First-principles data

compound	symmetry	system	method	chemical isomer shift of antimony with respect to InSb [mm/s]	Sb Mössbauer quadrupole coupling constant e²qQ [mm/s]	electric field gradient V$_{zz}$ at Sb [×10²¹ V/m²]	asymmetry parameter of the electric field gradient at Sb
CuTiSb	I4/mmm, #139	121Sb Mössbauer effect	r2SCAN	1.96	-2.64	6.03	0.00